Calculated properties

tetragonal yttrium palladium borocarbide (YPd2B2C) in I4/mmm, #139 was studied in r²SCAN, where its reflectance (450 nm) equals 37 %, its reflectance (550 nm) equals 36 %, its reflectance (633 nm) equals 39 % and its reflectance (650 nm) equals 40 %.
Within r²SCAN, BaPtP2 in P2/m is found to have a reflectance (450 nm) of 39 %, a reflectance (550 nm) of 38 %, a reflectance (633 nm) of 45 % and a reflectance (650 nm) of 46 %.
Within r²SCAN, Y3Ga2Sn3 in Cmcm is found to have a reflectance (450 nm) of 54 %, a reflectance (550 nm) of 56 %, a reflectance (633 nm) of 57 % and a reflectance (650 nm) of 58 %.
orthorhombic Pt3Rb in Pmmn, #59 was studied in r²SCAN, where its reflectance (450 nm) equals 55 %, its reflectance (550 nm) equals 56 %, its reflectance (633 nm) equals 56 % and its reflectance (650 nm) equals 56 %.
orthorhombic GaPt9La2 in Cmmm, #65 was studied in r²SCAN, where its reflectance (450 nm) equals 57 %, its reflectance (550 nm) equals 62 %, its reflectance (633 nm) equals 64 % and its reflectance (650 nm) equals 64 %.
tetragonal Al2Au9Sr in I41/amd, #141 was studied in r²SCAN, where its reflectance (450 nm) equals 56 %, its reflectance (550 nm) equals 75 %, its reflectance (633 nm) equals 82 % and its reflectance (650 nm) equals 82 %.
tetragonal InPdY2 in P4/mmm, #123 was studied in r²SCAN, where its reflectance (450 nm) equals 45 %, its reflectance (550 nm) equals 51 %, its reflectance (633 nm) equals 50 % and its reflectance (650 nm) equals 50 %.
Within r²SCAN, monoclinic In3Cu7La2 in P2/m, #10 is found to have a reflectance (450 nm) of 51 %, a reflectance (550 nm) of 55 %, a reflectance (633 nm) of 57 % and a reflectance (650 nm) of 58 %.
Within r²SCAN, orthorhombic Pt2Mg in Cmcm, #63 is found to have a reflectance (450 nm) of 60 %, a reflectance (550 nm) of 61 %, a reflectance (633 nm) of 62 % and a reflectance (650 nm) of 62 %.
trigonal SnInBa in P3m1, #156 was studied in r²SCAN, where its reflectance (450 nm) equals 44 %, its reflectance (550 nm) equals 37 %, its reflectance (633 nm) equals 45 % and its reflectance (650 nm) equals 47 %.
tetragonal Ir2Rh5Mn in I4/mmm, #139 was studied in r²SCAN, where its reflectance (450 nm) equals 71 %, its reflectance (550 nm) equals 76 %, its reflectance (633 nm) equals 76 % and its reflectance (650 nm) equals 76 %.
Within r²SCAN, tetragonal Pt4Sr2GeSi3 in P-4m2, #115 is found to have a reflectance (450 nm) of 49 %, a reflectance (550 nm) of 61 %, a reflectance (633 nm) of 69 % and a reflectance (650 nm) of 69 %.